scandium iridium telluride (Sc6IrTe2) [P-62m] by r2SCAN → density of states within about 0.4 eV of the Fermi level 0.959 states/eV per atom
Sr-Au-Zn-Sn compound Sr2AuZn4Sn3 [P-4m2] by PBEsol → density of states within about 0.4 eV of the Fermi level 0.334 states/eV per atom
CsCu4Se3 [P4/mmm] by rev-vdW-DF2 → density of states within about 0.4 eV of the Fermi level 0.480 states/eV per atom
yttrium manganese ruthenium carbide (YMnRuC2) [I-4m2], ruthenium-site molybdenum, 1 of 5 replaced by LDA → density of states within about 0.4 eV of the Fermi level 0.705 states/eV per atom, spin polarisation near the Fermi level -4.32 %, net spin moment of the cell 1.771 μB, largest spin moment on one atom 0.390 μB
epsilon-tricobalt nitride, cobalt-site iron, 1 of 18 replaced by r2SCAN → density of states within about 0.4 eV of the Fermi level 0.886 states/eV per atom, spin polarisation near the Fermi level -62.24 %, net spin moment of the cell 23.61 μB, largest spin moment on one atom 2.871 μB
Ru-Cu-Al compound Ru2Cu7Al3 [P3m1] by rev-vdW-DF2 → density of states within about 0.4 eV of the Fermi level 0.504 states/eV per atom
Si4CGe3 [Pmm2], Bi substituting for Si (site 8 of 8), 6.25% Bi by HSE06 → density of states within about 0.4 eV of the Fermi level 0.062 states/eV per atom
Mg-Pd-Zn compound Mg2PdZn5 [I4/mmm], magnesium-site copper, 1 of 8 replaced by MS1 (remark: doubtful: the k-mesh, or the interpolation on it, may be too coarse) → density of states within about 0.4 eV of the Fermi level 0.266 states/eV per atom
Ba2PtSi [R3m] by r2SCAN-L → density of states within about 0.4 eV of the Fermi level 0.779 states/eV per atom
platinum palladium selenide (Pt5PdSe12) [C2/m], selenium-site arsenic (site 4 of 4), 1 of 24 replaced by rVV10 → density of states within about 0.4 eV of the Fermi level 0.267 states/eV per atom
magnesium gold arsenide (MgAu5As) [P4/mmm] by mBEEF → density of states within about 0.4 eV of the Fermi level 0.356 states/eV per atom
Ag-Ga-Al compound AgGa3Al [P63mc], neutral silver vacancy, 40-site supercell by mBEEF (remark: doubtful) → density of states within about 0.4 eV of the Fermi level 0.336 states/eV per atom